DFT results

## ZnO(10-10) (wurtzite), fluorinated, 11.9 F per square nanometre, C atom (bonded to 3 H and C) of intact adsorbed EtOH, surface coverage 0.75 nm⁻²
PBEsol ΔSCF on r2SCAN+rVV10 geometries results
remark: not checked against measurements; the surface is metastable, as it has a lower form
core-level C 1s binding-energy shift relative to C bonded to 3 H and C in gaseous EtOH: -0.03 eV

## adsorbate-free Ru(0001), C atom (in C7H9Ru; bonded to 3 H and C) of the adsorbed product of the step Ru(EtCp)2 → Ru(EtCp)* + EtCp*, surface coverage 0.99 nm⁻²
r2SCAN ΔSCF on r2SCAN+rVV10 geometries results
remark: not checked against measurements; the product may have lower forms
core-level C 1s binding-energy shift (relative to C bonded to 3 H and C in gaseous Ru(EtCp)2, after adding the adsorbate-free surface's work function): -0.41 eV
initial-state part of the C 1s shift (relative to C bonded to 3 H and C in gaseous Ru(EtCp)2, after adding the adsorbate-free surface's work function): 1.40 eV
final-state (screening) part of the C 1s shift (relative to C bonded to 3 H and C in gaseous Ru(EtCp)2, after adding the adsorbate-free surface's work function): -1.81 eV

## OH-terminated m-HfO₂(-111) (terminal OH: 2.3 nm⁻², bridging OH: 2.3 nm⁻²), C atom (in C4H10Ga; bonded to 2 H, C and Ga; one of 2 alike) of the adsorbed product of the step O-H* + GaEt3 → O-GaEt2* + C2H6, surface coverage 0.76 nm⁻²
PBEsol ΔSCF on r2SCAN+rVV10 geometries results
remark: not checked against measurements; the product may have lower forms
C 1s chemical shift relative to C bonded to 2 H, C and Ga in gas-phase Ga(C2H5)3: -0.76 eV

## clean rutile TiO₂(110), C atom (in C6H18HfN3; bonded to 3 H and N; one of 6 alike) of the adsorbed product of the step Hf(NMe2)4 → Hf(NMe2)3* + NMe2*, surface coverage 0.87 nm⁻²
PBEsol ΔSCF on r2SCAN+rVV10 geometries results
remark: not checked against measurements; the product may have lower forms
C 1s CLS referenced to C bonded to 3 H and N in free Hf(NMe2)4, average of 8 like atoms: -0.09 eV